Relaxed structures from a DFT study of one H2 molecule in amorphous CaMgSi2O6

They can include metastable forms, forms that only their symmetry keeps from distorting, and reference structures, such as a clean host or a free molecule. Many lattices were held, and may come from another functional. Learned potentials proposed many of the starting structures, and made any amorphous part.

A cell of the film with one added H2 (11 Ca, 2 H, 11 Mg, 66 O and 22 Si atoms), relaxed in r2SCAN+rVV10:
112
Lattice="10.9165 -0.1221 -0.0619 -0.1246 11.3665 -0.1936 -0.0607 -0.1931 11.0046" pbc="T T T"
O 2.15 9.8 -0.02
Mg 10.428 2.58 0.073
Mg 2.42 7.861 0.249
O 8.072 8.477 0.195
O 9.045 5.892 0.399
Ca 9.692 10.268 0.489
O 9.15 1.194 0.619
O 3.705 0.612 0.901
Si 7.569 1.126 0.922
Ca 2.582 2.768 1.048
O 4.633 3.709 1.039
Si 8.456 7.187 1.107
Ca 5.86 8.556 1.152
Si 2.503 10.836 1.161
O 6.965 2.525 1.448
O 4.091 7.027 1.437
Ca 0.174 5.83 1.51
O 1.218 0.176 1.906
O 10.782 3.465 1.868
O 7.207 -0.061 1.953
O 7.178 6.949 2.031
O 1.651 7.447 1.981
Si 5.719 3.32 2.111
O 9.774 7.612 2.054
O 3.151 10.08 2.443
Si 2.998 6.808 2.638
O 9.729 10.087 2.844
Ca 5.136 -0.054 2.924
O 6.436 4.532 2.939
O 2.707 5.314 3.121
O 2.114 2.235 3.244
O 5.052 2.334 3.287
Si 10.297 3.008 3.343
Si 9.919 8.592 3.35
Si 1.18 0.928 3.406
O 5.826 8.935 3.372
O 10.519 1.368 3.489
O 8.687 3.228 3.578
H 10.003 5.819 3.658
H 10.701 5.856 3.92
Mg 7.02 7.096 3.915
O 3.371 7.86 3.915
Ca 8.511 0.325 4.007
Mg 1.948 9.415 3.953
Si 7.484 4.182 4.144
Mg 2.142 3.896 4.255
O 8.63 8.215 4.346
O 0.296 8.358 4.308
Si 4.723 8.595 4.483
O 1.58 -0.041 4.613
O 0.172 3.78 4.654
O 6.336 0.704 4.768
O 7.946 5.542 4.848
Si 5.518 2.104 4.884
O 6.581 3.3 5.168
O 5.455 7.321 5.299
O 4.531 9.899 5.403
O 8.087 10.35 5.807
O 4.287 1.948 5.879
Si 8.63 8.831 5.88
O 0.99 6.529 6
O 1.965 9.142 5.965
O 2.47 4.227 6.131
Mg 6.164 10.823 6.068
O 8.945 1.904 6.206
Si 0.719 8.192 6.207
Mg 10.62 3.24 6.438
O 10.169 8.914 6.406
Ca 2.78 11.101 6.464
Si 2.11 5.645 6.815
Mg 8.262 5.916 6.805
Si 5.072 6.806 6.81
O 7.776 7.825 6.755
O 3.509 6.468 6.91
O 6.105 5.561 7.072
Mg 3.504 2.997 7.327
Ca 9.966 0.025 7.393
Si 8.214 2.679 7.423
O 8.993 4.132 7.5
O 0.556 2.179 7.706
O 6.642 3.028 7.684
O 5.352 7.975 7.899
O 0.863 7.976 7.969
O 6.254 0.13 8.058
O 1.468 5.119 8.23
O 0.921 11.195 8.227
Si 5.998 4.396 8.293
O 3.023 1.494 8.502
O 3.402 9.781 8.484
O 4.455 4.151 8.603
O 9.366 6.662 8.579
O 8.489 1.652 8.704
Si 1.413 1.378 8.827
O 8.406 10.504 8.922
Ca 7.524 8.435 9.014
Si 7.494 0.357 9.065
Si 10.687 7.456 9.078
Si 4.344 8.602 9.085
Mg 1.478 9.605 9.096
O 6.837 5.034 9.5
Mg 8.835 5.013 9.614
Ca 4.551 0.182 9.787
Si 1.023 5.003 9.783
O 3.581 7.359 9.765
O 10.535 8.841 9.848
O 10.567 4.058 9.971
O 5.432 9.29 10.08
O 0.665 6.607 10.197
O 1.077 1.721 10.374
O 6.736 0.693 10.483
Ca 4.366 5.272 10.687
O 2.137 4.623 10.868

A cell of the film with one added H2 (11 Ca, 2 H, 11 Mg, 66 O and 22 Si atoms), relaxed in r2SCAN+rVV10:
112
Lattice="10.9165 -0.1221 -0.0619 -0.1246 11.3665 -0.1936 -0.0607 -0.1931 11.0046" pbc="T T T"
O 2.232 9.884 -0.051
Mg 10.431 2.597 0.048
Mg 2.401 7.929 0.212
O 8.133 8.446 0.243
O 9.054 5.84 0.41
Ca 9.69 10.287 0.472
O 9.153 1.245 0.651
O 3.766 0.658 0.938
Si 7.574 1.15 0.951
Ca 2.572 2.763 1.057
Si 8.449 7.117 1.136
Ca 5.848 8.524 1.138
O 4.548 3.844 1.193
Si 2.547 10.886 1.171
O 6.854 2.549 1.335
O 4.022 7.063 1.404
Ca 0.233 5.831 1.56
O 1.266 0.251 1.902
O 10.766 3.462 1.851
O 7.256 0.005 2.041
O 7.121 6.902 2.001
O 1.605 7.618 1.959
Si 5.693 3.347 2.148
O 9.72 7.42 2.193
O 3.158 10.112 2.456
Si 2.922 6.9 2.604
O 9.774 9.997 2.801
Ca 5.168 -0.058 2.96
O 6.458 4.525 2.981
O 2.49 5.422 3.041
O 2.106 2.303 3.286
O 5.091 2.323 3.321
Si 10.258 3.005 3.315
O 5.812 8.967 3.328
Si 1.209 0.97 3.419
Si 9.91 8.519 3.378
O 10.539 1.377 3.516
O 8.636 3.128 3.537
Mg 7.05 7.031 3.899
O 3.366 7.877 3.905
Mg 1.912 9.418 3.931
Ca 8.538 0.283 4.015
Mg 2.034 4.005 4.22
Si 7.514 4.144 4.165
O 0.282 8.296 4.344
O 8.596 8.229 4.37
Si 4.733 8.605 4.452
O 1.594 -0.026 4.607
O 0.061 3.894 4.604
O 6.373 0.701 4.805
O 8.037 5.502 4.834
Si 5.549 2.095 4.918
O 6.599 3.303 5.211
O 5.48 7.321 5.248
O 4.552 9.889 5.401
O 8.089 10.351 5.834
O 4.315 1.928 5.907
Si 8.622 8.831 5.908
O 1.952 9.149 5.949
O 0.975 6.523 6.031
O 2.416 4.221 6.098
Mg 6.169 10.817 6.094
O 8.953 1.917 6.234
Si 0.712 8.189 6.203
Mg 10.61 3.257 6.416
O 10.166 8.918 6.414
Ca 2.796 11.098 6.45
Si 2.112 5.643 6.809
Mg 8.296 5.91 6.796
O 3.525 6.449 6.829
Si 5.088 6.793 6.755
O 7.781 7.811 6.779
O 6.133 5.555 7.007
Mg 3.479 3.007 7.297
Ca 9.979 0.027 7.381
Si 8.217 2.675 7.461
O 8.99 4.134 7.534
O 0.57 2.195 7.681
O 6.647 3.034 7.727
O 5.35 7.941 7.867
O 0.868 7.996 7.976
O 6.273 0.094 8.093
O 1.518 5.123 8.243
Si 5.995 4.432 8.258
O 1.058 -0.16 8.395
O 3.422 9.763 8.444
O 3.032 1.502 8.491
O 4.436 4.224 8.525
O 9.382 6.686 8.606
O 8.484 1.627 8.731
Si 1.422 1.39 8.807
O 8.452 10.457 8.912
Ca 7.529 8.385 9.041
Si 4.341 8.567 9.044
Si 7.523 0.3 9.088
Si 10.714 7.466 9.101
Mg 1.499 9.627 9.08
O 6.817 5.093 9.47
Mg 8.834 5.017 9.608
O 3.539 7.349 9.723
Ca 4.56 0.119 9.802
H 4.895 2.49 9.776
Si 1.028 4.995 9.781
O 10.568 4.053 9.933
O 10.613 8.84 9.906
O 5.438 9.221 10.058
O 0.682 6.595 10.209
O 1.075 1.72 10.355
H 5.334 2.331 10.359
O 6.79 0.538 10.532
Ca 4.326 5.286 10.677
O 2.128 4.593 10.87

A cell of the film with one added H2 (11 Ca, 2 H, 11 Mg, 66 O and 22 Si atoms), relaxed in r2SCAN+rVV10:
112
Lattice="10.9165 -0.1221 -0.0619 -0.1246 11.3665 -0.1936 -0.0607 -0.1931 11.0046" pbc="T T T"
O 2.198 9.864 -0.088
Mg 10.457 2.606 0.043
Mg 2.443 7.924 0.204
O 8.158 8.444 0.217
O 9.076 5.84 0.388
Ca 9.699 10.3 0.417
O 9.165 1.24 0.591
O 3.754 0.66 0.883
Si 7.587 1.172 0.901
Ca 2.59 2.788 1.055
O 4.629 3.76 1.067
Si 8.468 7.116 1.113
Ca 5.882 8.555 1.113
Si 2.543 10.88 1.112
O 6.967 2.57 1.408
O 4.076 7.05 1.389
Ca 0.249 5.828 1.516
O 1.26 0.244 1.836
O 10.83 3.464 1.846
O 7.249 -0.025 1.933
O 7.141 6.913 1.979
O 1.653 7.574 1.956
Si 5.735 3.351 2.111
O 9.741 7.412 2.172
O 3.182 10.092 2.379
Si 2.983 6.861 2.587
O 9.793 9.988 2.748
Ca 5.166 -0.04 2.896
O 6.451 4.553 2.956
O 2.593 5.371 3.021
O 2.126 2.258 3.276
O 5.099 2.346 3.288
Si 10.308 3.02 3.313
Si 9.926 8.518 3.348
O 5.846 8.956 3.319
Si 1.203 0.93 3.361
O 10.545 1.379 3.483
O 8.697 3.221 3.512
Ca 8.56 0.25 3.945
Mg 7.051 7.083 3.875
O 3.407 7.863 3.88
Mg 1.936 9.363 3.856
Si 7.537 4.194 4.124
Mg 2.098 3.979 4.222
O 0.292 8.278 4.316
O 8.61 8.263 4.345
O 1.455 11.247 4.306
Si 4.756 8.614 4.441
O 0.131 3.874 4.614
O 6.42 0.703 4.721
O 8.027 5.554 4.814
Si 5.61 2.104 4.868
O 6.655 3.31 5.165
O 5.498 7.347 5.262
O 4.571 9.916 5.363
H 2.135 1.802 5.623
O 8.117 10.377 5.822
O 4.417 1.923 5.9
Si 8.651 8.855 5.887
O 1.988 9.13 5.899
O 1.018 6.52 6
Mg 6.188 10.855 6.049
O 2.54 4.27 6.085
H 1.66 1.869 6.2
O 8.973 1.944 6.196
Si 0.738 8.186 6.161
Mg 10.605 3.296 6.427
O 10.197 8.928 6.385
Ca 2.803 11.071 6.417
Si 2.163 5.669 6.801
Mg 8.299 5.937 6.78
Si 5.116 6.838 6.777
O 7.808 7.842 6.763
O 3.551 6.511 6.884
O 6.14 5.583 7.032
Mg 3.573 3.016 7.281
Ca 9.963 0.065 7.401
Si 8.229 2.699 7.416
O 8.999 4.16 7.504
O 6.661 3.055 7.69
O 0.47 2.251 7.789
O 0.902 7.999 7.937
O 5.395 8.004 7.87
O 6.274 0.133 8.048
O 1.539 5.127 8.217
Si 6.027 4.439 8.272
O 1.076 -0.126 8.357
O 3.442 9.809 8.437
O 3.017 1.557 8.473
O 4.483 4.191 8.577
O 9.41 6.681 8.562
O 8.496 1.653 8.684
Si 1.415 1.422 8.818
Ca 7.564 8.424 9.023
Si 4.382 8.632 9.049
Mg 1.505 9.644 9.039
O 8.42 10.513 8.956
Si 7.502 0.364 9.064
Si 10.733 7.477 9.05
O 6.864 5.095 9.473
Mg 8.87 5.024 9.582
O 3.612 7.394 9.731
Ca 4.555 0.226 9.751
Si 1.061 5.02 9.762
O 10.584 8.868 9.816
O 10.606 4.076 9.939
O 5.471 9.31 10.052
O 0.707 6.628 10.174
O 1.104 1.712 10.381
O 6.74 0.721 10.472
Ca 4.375 5.291 10.664
O 2.158 4.636 10.862

A cell of the film with one added H2 (11 Ca, 2 H, 11 Mg, 66 O and 22 Si atoms), relaxed in r2SCAN+rVV10:
112
Lattice="10.9165 -0.1221 -0.0619 -0.1246 11.3665 -0.1936 -0.0607 -0.1931 11.0046" pbc="T T T"
O 2.145 4.771 -0.081
Mg 10.419 2.55 0.035
O 2.172 9.837 -0.036
Mg 2.362 7.886 0.217
O 8.106 8.389 0.246
O 9.042 5.789 0.428
Ca 9.645 10.235 0.478
O 9.145 1.178 0.594
O 3.74 0.606 0.925
Si 7.568 1.116 0.905
Ca 2.535 2.722 1.08
O 4.567 3.716 1.094
Si 8.428 7.066 1.146
Ca 5.818 8.461 1.133
Si 2.519 10.843 1.173
O 6.92 2.523 1.347
O 3.992 6.998 1.417
Ca 0.218 5.787 1.604
O 10.769 3.401 1.833
O 1.256 0.23 1.915
O 7.243 -0.048 1.977
O 7.099 6.855 2.011
O 1.577 7.607 1.973
Si 5.703 3.279 2.097
O 9.696 7.383 2.204
O 3.139 10.068 2.455
Si 2.882 6.864 2.607
Ca 5.036 11.256 2.726
O 9.753 9.96 2.811
O 6.431 4.475 2.938
O 2.413 5.385 3.019
O 2.099 2.267 3.319
O 5.089 2.262 3.273
Si 10.251 2.97 3.302
O 5.787 8.903 3.332
Si 1.196 0.935 3.436
Si 9.888 8.481 3.388
O 10.525 1.345 3.522
O 8.632 3.115 3.509
Mg 7.017 7.021 3.905
O 3.341 7.82 3.916
Mg 1.888 9.372 3.932
Ca 8.52 0.256 4.008
Si 7.49 4.113 4.127
Mg 2.024 3.974 4.245
H 4.368 4.916 4.295
O 8.574 8.195 4.38
O 0.257 8.253 4.358
Si 4.704 8.56 4.462
O 1.571 -0.073 4.617
O 0.046 3.879 4.58
O 6.341 0.646 4.778
O 7.983 5.473 4.817
Si 5.533 2.052 4.879
H 4.457 4.615 4.971
O 6.604 3.24 5.171
O 5.452 7.292 5.276
O 4.521 9.853 5.396
O 8.067 10.315 5.837
O 4.298 1.928 5.875
Si 8.6 8.794 5.919
O 1.934 9.098 5.956
O 0.942 6.48 6.054
Mg 6.143 10.776 6.077
O 8.959 1.88 6.193
O 2.304 4.152 6.157
Si 0.688 8.149 6.218
Mg 10.637 3.23 6.397
O 10.143 8.879 6.429
Ca 2.769 11.05 6.453
Si 2.068 5.599 6.847
Mg 8.263 5.862 6.784
O 3.501 6.37 6.846
Si 5.058 6.751 6.777
O 7.757 7.77 6.784
O 6.094 5.507 7.033
Mg 3.468 2.958 7.309
Ca 9.954 -0.002 7.386
Si 8.223 2.64 7.418
O 8.994 4.098 7.501
O 0.545 2.156 7.689
O 6.653 2.993 7.7
O 5.315 7.908 7.881
O 0.851 7.958 7.991
O 6.232 0.074 8.064
O 0.91 11.168 8.201
Si 5.989 4.365 8.279
O 1.519 5.114 8.301
O 3.015 1.454 8.485
O 3.4 9.747 8.47
O 4.444 4.112 8.58
O 9.36 6.643 8.609
O 8.483 1.578 8.68
Si 1.404 1.351 8.806
O 8.39 10.427 8.924
Ca 7.509 8.348 9.046
Si 7.483 0.287 9.058
Si 10.683 7.434 9.107
Si 4.324 8.553 9.066
Mg 1.469 9.596 9.092
O 6.818 5.037 9.477
Mg 8.82 4.98 9.618
O 3.533 7.33 9.75
Ca 4.534 0.145 9.786
Si 0.995 4.972 9.82
O 10.544 4.013 9.935
O 10.56 8.818 9.888
O 5.429 9.21 10.067
O 0.643 6.576 10.236
O 1.073 1.687 10.355
O 6.733 0.612 10.481
Ca 4.291 5.228 10.674

A cell of the film with one added H2 (11 Ca, 2 H, 11 Mg, 66 O and 22 Si atoms), relaxed in r2SCAN+rVV10:
112
Lattice="11.6196 -0.3585 -0.2594 -0.3562 11.3331 -0.1725 -0.2551 -0.1723 10.9692" pbc="T T T"
O 8.67 7.329 -0.203
O 10.857 8.981 -0.153
Si 3.203 5.133 -0.057
Mg 4.067 7.838 -0.066
O 11.106 6.44 0.072
Si 7.541 10.505 0.076
Ca 4.299 0.245 0.331
O 2.319 6.392 0.357
Si 10.146 7.698 0.506
O 2.761 9.294 0.547
O 6.118 11.076 0.517
Ca 10.806 -0.303 0.733
Si 1.649 2.608 0.776
O 4.432 5.062 0.995
O 8.409 9.953 1.306
O 2.511 1.406 1.351
O 8.904 4.764 1.358
Mg 0.834 6.328 1.65
O 8.033 2.236 1.675
O 0.998 3.697 1.815
O 9.868 7.625 2.105
O 4.182 7.979 2.105
Si 2.722 8.84 2.12
Mg 6.91 0.758 2.348
Si 8.059 3.759 2.297
O 6.453 4.12 2.268
Si 4.975 4.622 2.443
O 5.025 1.044 2.597
O 1.514 7.882 2.598
Mg 8.258 8.618 2.648
O 6.724 7.577 2.797
Mg 2.207 0.41 3.009
O 0.266 0.468 2.958
Mg 9.561 5.814 2.971
O 4.017 3.488 3.072
O 2.816 10.09 3.135
O -0.146 5.523 3.207
Si 5.239 7.413 3.242
Si 0.326 3.979 3.281
O 10.91 2.454 3.39
O 4.872 5.835 3.538
Si 4.526 2.079 3.723
O 6.708 10.922 3.734
O 8.584 4.167 3.78
Si 11.144 0.898 3.91
O 9.633 0.331 4.064
O 3.236 1.339 4.413
O 1.518 3.922 4.393
O 8.562 9.249 4.531
O 4.773 8.192 4.623
Ca 4.479 10.672 4.609
Si 8.065 10.85 4.596
Ca 0.538 7.746 4.652
O 9.811 6.847 4.772
O 5.642 2.37 4.853
O 0.432 1.221 5.505
Si 9.578 8.292 5.471
O 10.985 9.033 5.614
Ca 5.579 4.557 5.835
Si 1.524 4.797 5.781
O 1.882 6.346 5.778
Mg 2.174 2.052 5.852
Ca 9.053 4.681 5.911
O 7.243 6.119 6.023
H 10.225 2.354 6.144
O 8.121 0.098 6.223
Si 4.682 7.893 6.243
Mg 6.687 1.479 6.305
H 9.52 2.212 6.348
O 0.004 4.623 6.415
O 2.579 3.91 6.642
O 3.439 8.9 6.634
O 7.446 3.305 6.834
O 4.481 6.408 6.786
O 6.116 8.466 6.812
O 5.158 0.357 6.901
O 8.732 8.203 6.898
Si 7.322 7.355 7.002
Ca 0.152 11.11 7.173
O 2.65 0.969 7.47
Mg 2.809 6.165 7.832
O 5.278 3.736 8.003
O 9.987 4.962 8.031
Si 4.111 0.487 8.128
Si -0.13 4.847 8.074
Si 2.789 9.12 8.157
O 1.218 9.384 8.181
Si 6.779 3.134 8.326
Ca 8.449 -0.297 8.351
O 10.617 0.532 8.442
Ca 3.095 3.07 8.648
O 1.001 5.873 8.566
O 7.175 6.812 8.554
O 7.112 1.587 8.699
O 0.215 3.33 8.695
O 3.627 10.369 8.769
O 3.09 7.794 9.027
Si 10.898 1.889 9.27
Mg 5.6 5.303 9.342
O 4.307 1.419 9.44
O 3.632 5.183 9.472
O 7.14 4.001 9.675
O 7.109 9.226 9.799
O 9.668 2.652 9.935
Ca 0.743 7.848 9.913
Si 7.063 7.605 9.997
Ca 9.186 4.868 10.152
O 5.665 7.029 10.53
O 8.6 0.13 10.565
Mg 7.942 2.017 10.586
O 0.238 1.744 10.821
O 2.263 3.472 10.808

A cell of the film with one added H2 (11 Ca, 2 H, 11 Mg, 66 O and 22 Si atoms), relaxed in r2SCAN+rVV10:
112
Lattice="11.6196 -0.3585 -0.2594 -0.3562 11.3331 -0.1725 -0.2551 -0.1723 10.9692" pbc="T T T"
O 8.671 7.331 -0.202
H 5.626 2.469 -0.12
Si 3.225 5.125 -0.063
Mg 4.065 7.835 -0.076
O 10.856 8.986 -0.147
O 11.11 6.445 0.077
Si 7.54 10.505 0.088
Ca 4.299 0.231 0.32
O 2.33 6.38 0.345
Si 10.147 7.702 0.511
O 2.759 9.294 0.537
O 6.113 11.06 0.535
H 5.852 2.686 0.567
Ca 10.805 -0.3 0.751
Si 1.664 2.604 0.776
O 4.453 5.074 0.994
O 2.522 1.397 1.348
O 8.409 9.949 1.316
O 8.905 4.76 1.375
Mg 0.847 6.319 1.641
O 8.039 2.236 1.719
O 1.02 3.7 1.813
O 9.866 7.626 2.109
O 4.183 7.984 2.097
Si 2.719 8.84 2.11
Si 8.071 3.762 2.329
O 6.466 4.141 2.317
Mg 6.91 0.747 2.364
Si 4.976 4.627 2.447
O 5.024 1.012 2.637
O 1.517 7.875 2.587
Mg 8.252 8.611 2.654
O 6.719 7.568 2.805
Mg 2.205 0.41 3.007
O 0.266 0.472 2.975
O 4.019 3.476 3.044
Mg 9.574 5.819 2.978
O 2.803 10.086 3.129
O -0.138 5.524 3.198
Si 5.229 7.412 3.238
Si 0.328 3.979 3.271
O 10.903 2.46 3.369
O 4.849 5.837 3.541
Si 4.517 2.078 3.729
O 8.605 4.177 3.804
O 6.705 10.921 3.756
Si 11.131 0.912 3.914
O 9.618 0.349 4.054
O 3.217 1.351 4.412
O 1.506 3.914 4.398
O 8.571 9.255 4.529
Ca 0.549 7.76 4.646
O 4.761 8.192 4.616
Ca 4.478 10.671 4.586
Si 8.071 10.855 4.604
O 9.823 6.853 4.775
O 5.629 2.387 4.859
O 0.394 1.244 5.523
Si 9.588 8.301 5.469
O 10.993 9.042 5.609
Mg 2.145 2.057 5.844
Ca 5.601 4.561 5.819
Si 1.492 4.786 5.788
O 1.851 6.335 5.786
Ca 9.068 4.698 5.925
O 7.252 6.125 6.024
O 8.143 0.107 6.232
Si 4.675 7.889 6.235
Mg 6.697 1.479 6.287
O -0.028 4.591 6.423
O 3.418 8.878 6.622
O 2.553 3.908 6.65
O 7.493 3.283 6.822
O 4.482 6.401 6.779
O 6.109 8.469 6.797
O 5.165 0.345 6.879
O 8.735 8.216 6.892
Si 7.324 7.37 6.995
Ca 0.139 11.119 7.175
O 2.641 0.944 7.432
Mg 2.803 6.15 7.82
O 5.303 3.731 7.976
O 9.985 4.963 8.048
Si 4.098 0.462 8.088
Si -0.138 4.839 8.083
Si 2.775 9.104 8.147
O 1.206 9.38 8.181
Si 6.811 3.147 8.31
Ca 8.443 -0.267 8.365
O 10.608 0.546 8.449
O 7.175 6.833 8.546
Ca 3.102 3.063 8.63
O 0.998 5.865 8.559
O 7.109 1.606 8.729
O 0.21 3.332 8.718
O 3.627 10.349 8.742
O 3.078 7.78 9.019
Si 10.893 1.893 9.291
Mg 5.612 5.325 9.296
O 4.277 1.392 9.398
O 3.647 5.17 9.461
O 7.166 4.053 9.631
O 7.117 9.235 9.803
Ca 0.738 7.842 9.906
O 9.666 2.652 9.967
Si 7.067 7.613 9.995
Ca 9.196 4.87 10.17
O 5.664 7.039 10.517
O 8.594 0.141 10.589
Mg 7.932 2.026 10.617
O 0.244 1.743 10.831
O 2.291 3.459 10.806

A cell of the film with one added H2 (11 Ca, 2 H, 11 Mg, 66 O and 22 Si atoms), relaxed in r2SCAN+rVV10:
112
Lattice="11.6196 -0.3585 -0.2594 -0.3562 11.3331 -0.1725 -0.2551 -0.1723 10.9692" pbc="T T T"
O 8.689 7.336 -0.214
Si 3.209 5.125 -0.066
Mg 4.082 7.837 -0.072
O 10.882 8.993 -0.089
O 11.118 6.439 0.092
Si 7.539 10.507 0.077
Ca 4.299 0.248 0.328
O 2.335 6.386 0.362
Si 10.158 7.697 0.524
O 2.752 9.288 0.533
O 6.116 11.079 0.515
Ca 10.799 -0.296 0.77
Si 1.649 2.61 0.777
O 4.449 5.041 0.975
O 8.397 9.954 1.313
O 2.519 1.416 1.356
O 8.906 4.763 1.369
O 8.026 2.238 1.68
Mg 0.851 6.319 1.658
O 1.001 3.71 1.811
O 9.855 7.614 2.118
O 4.183 7.986 2.085
Si 2.72 8.843 2.11
Mg 6.906 0.759 2.347
Si 8.059 3.759 2.306
O 6.457 4.131 2.285
Si 4.972 4.619 2.437
O 5.022 1.044 2.6
O 1.52 7.882 2.601
Mg 8.246 8.609 2.639
O 6.711 7.58 2.816
Mg 2.212 0.417 3.007
O 0.275 0.486 2.982
Mg 9.564 5.81 2.98
O 4.013 3.485 3.063
O 2.82 10.097 3.117
O -0.14 5.532 3.215
Si 5.22 7.414 3.235
Si 0.331 3.987 3.28
O 10.909 2.472 3.389
O 4.845 5.837 3.521
Si 4.525 2.081 3.723
O 6.701 10.946 3.749
O 8.588 4.163 3.789
Si 11.142 0.922 3.924
O 9.623 0.369 4.047
O 3.236 1.341 4.417
O 1.524 3.921 4.389
O 8.582 9.275 4.49
O 4.731 8.192 4.608
Ca 4.478 10.676 4.607
Si 8.074 10.869 4.586
Ca 0.53 7.747 4.656
O 5.642 2.381 4.849
O 9.798 6.854 4.782
O 0.41 1.242 5.53
Si 9.563 8.312 5.456
O 10.975 9.033 5.631
Ca 5.572 4.553 5.833
Si 1.502 4.778 5.788
O 1.836 6.333 5.796
Mg 2.169 2.045 5.858
Ca 9.047 4.688 5.915
O 7.225 6.121 6.019
O 8.153 0.107 6.221
Si 4.634 7.884 6.226
Mg 6.713 1.482 6.281
O -0.017 4.567 6.418
O 2.569 3.901 6.647
O 3.392 8.89 6.622
O 7.481 3.288 6.833
O 4.444 6.395 6.756
O 8.66 8.26 6.845
O 6.059 8.461 6.804
O 5.184 0.361 6.895
Si 7.282 7.372 6.981
Ca 0.149 11.115 7.184
O 2.67 0.955 7.463
Mg 2.789 6.155 7.832
O 5.301 3.735 7.997
O 9.981 4.906 8.035
Si 4.133 0.479 8.12
Si -0.131 4.802 8.077
Si 2.787 9.123 8.163
O 1.224 9.415 8.223
Ca 8.441 -0.291 8.35
Si 6.803 3.132 8.323
H 10.434 7.058 8.325
O 10.607 0.521 8.45
O 7.182 6.831 8.538
H 10.378 7.792 8.476
Ca 3.11 3.06 8.643
O 0.989 5.839 8.571
O 7.12 1.589 8.717
O 0.222 3.294 8.704
O 3.663 10.355 8.755
O 3.091 7.788 9.022
Si 10.896 1.871 9.286
O 4.317 1.41 9.436
Mg 5.609 5.291 9.353
O 3.637 5.177 9.462
O 7.159 4.009 9.669
O 7.112 9.229 9.799
O 9.677 2.646 9.958
Si 7.077 7.607 9.989
Ca 0.778 7.864 9.96
Ca 9.204 4.862 10.171
O 5.681 7.024 10.527
O 8.605 0.129 10.573
Mg 7.946 2.015 10.594
O 0.238 1.73 10.837
O 2.26 3.468 10.798

A cell of the film with one added H2 (11 Ca, 2 H, 11 Mg, 66 O and 22 Si atoms), relaxed in r2SCAN+rVV10:
112
Lattice="11.6196 -0.3585 -0.2594 -0.3562 11.3331 -0.1725 -0.2551 -0.1723 10.9692" pbc="T T T"
O 8.703 7.369 -0.237
Si 3.216 5.122 -0.061
Mg 4.087 7.836 -0.069
O 10.914 9.01 -0.038
O 11.113 6.453 0.077
Si 7.548 10.515 0.065
Ca 4.304 0.243 0.321
O 2.326 6.376 0.355
Si 10.162 7.71 0.531
O 2.758 9.284 0.535
O 6.129 11.099 0.5
Ca 10.797 -0.277 0.812
Si 1.658 2.6 0.778
O 4.455 5.054 0.982
O 2.511 1.388 1.346
O 8.393 9.949 1.306
O 8.887 4.766 1.36
Mg 0.842 6.314 1.644
O 8.031 2.231 1.682
O 1.015 3.689 1.821
O 9.842 7.606 2.117
O 4.178 7.969 2.087
Si 2.718 8.832 2.109
Mg 6.905 0.753 2.347
Si 8.058 3.753 2.304
O 6.452 4.11 2.295
Si 4.97 4.609 2.44
O 5.017 1.026 2.601
O 1.514 7.873 2.591
Mg 8.232 8.602 2.633
O 6.706 7.56 2.812
Mg 2.22 0.403 3.008
O 0.286 0.474 3.008
Mg 9.566 5.798 2.969
O 4.008 3.471 3.055
O 2.819 10.079 3.126
O -0.14 5.515 3.198
Si 5.216 7.398 3.236
Si 0.331 3.972 3.281
O 10.907 2.457 3.391
O 4.843 5.822 3.531
Si 4.521 2.069 3.721
O 6.705 10.925 3.74
O 8.597 4.152 3.784
Si 11.144 0.912 3.942
O 9.629 0.344 4.057
O 3.232 1.334 4.42
O 1.512 3.91 4.404
O 8.573 9.248 4.496
Ca 0.543 7.74 4.648
O 4.733 8.18 4.607
Ca 4.479 10.663 4.611
Si 8.072 10.846 4.588
O 5.643 2.367 4.843
O 9.817 6.829 4.751
Si 9.573 8.276 5.435
O 0.404 1.243 5.551
O 10.974 9.018 5.621
Ca 5.559 4.535 5.829
Si 1.5 4.781 5.794
O 1.857 6.33 5.78
Mg 2.165 2.043 5.863
Ca 9.05 4.673 5.912
O 7.214 6.077 6.015
O 8.141 0.085 6.22
Si 4.654 7.877 6.226
Mg 6.711 1.472 6.282
O -0.02 4.599 6.432
O 3.422 8.892 6.628
O 2.562 3.903 6.656
O 7.482 3.271 6.835
O 4.458 6.393 6.771
O 8.697 8.162 6.831
O 6.094 8.443 6.78
O 5.176 0.362 6.894
Si 7.292 7.329 6.973
Ca 0.137 11.108 7.196
O 2.663 0.957 7.471
Mg 2.795 6.167 7.831
O 5.296 3.727 7.989
O 9.969 4.982 8.033
Si 4.13 0.483 8.122
Si -0.142 4.884 8.085
Si 2.802 9.122 8.163
H 9.962 9.069 8.195
O 1.236 9.401 8.208
Si 6.798 3.128 8.324
Ca 8.494 -0.245 8.352
O 10.623 0.63 8.398
O 0.978 5.933 8.549
O 7.17 6.82 8.538
Ca 3.11 3.061 8.647
O 7.123 1.59 8.731
O 0.232 3.401 8.757
H 10.19 9.39 8.836
O 3.661 10.362 8.76
O 3.108 7.793 9.028
Si 10.905 1.94 9.288
Mg 5.608 5.308 9.328
O 4.319 1.414 9.437
O 3.634 5.177 9.463
O 7.147 4.018 9.662
O 7.111 9.243 9.783
Ca 0.769 7.873 9.942
O 9.673 2.683 9.973
Si 7.077 7.622 9.978
Ca 9.181 4.891 10.159
O 5.687 7.037 10.527
O 8.631 0.135 10.577
Mg 7.951 2.023 10.6
O 0.237 1.748 10.827
O 2.286 3.457 10.814
